First-principles data

* orthorhombic AgAsCa₂O₆ [Cmc2₁]: DFT (r2SCAN) slope of Eg versus pressure -10.8 meV/GPa, theoretical dE_g/d ln V 0.43 eV, theoretical direct-gap volume deformation potential aV -0.46 eV, bulk modulus of elasticity 39.6 GPa
* tetragonal BrCl₂Cs₂ISn [I4mm]: hybrid DFT (HSE06) theoretical electronic band gap 2.03 eV
* orthorhombic Si₂SnSr₂ [Cmmm]: DFT (r2SCAN) unscreened Drude ħω_p 4.00 eV, minimum unscreened plasma energy over polarizations 3.42 eV, energy of the lowest-lying plasmon 12.56 eV, LSPR quality factor −ε′/ε″ (λ = 633 nm) 0.07, solar-weighted absorptance of an optically thick sample 50 %, T_vis of a 10 nm film 36 %
* Y6RuZn5 [Cmmm]: DFT (r2SCAN) theoretical electronic band gap 0.00 eV
* orthorhombic HgPrRbTe₃ [Cmcm]: r2SCAN+rVV10 shifted to the HSE06 gap (remark: 4f levels left out) theoretical absorption onset energy minus bandgap 0.20 eV, direct absorption onset at α = 10 μm⁻¹ 2.42 eV, direct optical absorption coefficient α at λ = 589 nm 3.7 per μm, ideal solar cell efficiency for a 0.5 μm thick absorber with direct absorption only 24.8 %
* tetragonal Cs₃RbTe₂ [P4̄m2]: r2SCAN+rVV10 shifted to the HSE06 gap n∞ 1.90, electronic contribution to the dielectric constant 3.60, refractive index at 589 nm 2.02, long-wavelength birefringence 0.001, optical birefringence at 589 nm 0.001, direct absorption onset at α = 1 μm⁻¹ 3.04 eV
* orthorhombic AlTaV₆ [Amm2]: DFT (r2SCAN) magnitude of e²qQ/h at the Al site 3.39 MHz, position of the highest-frequency peak in the aluminum NQR spectrum 1.01 MHz
* triclinic Ba₂CaO₁₄Si₄V₂ [P1]: r2SCAN+U heat of formation -3.05 eV/atom